crystal, symmetry, method, D(E) averaged from about 0.4 eV below to about 0.4 eV above EF [states/eV per atom]
Al2 Cu2 Pd2 Ti1 Zr1, No. 115, optPBE-vdW, 0.462